Simulation summary

Compound, Space group, Functional, Volume [Å³/atom]
CdTl4Sb4Se, R3m, r2SCAN meta-GGA, 35.9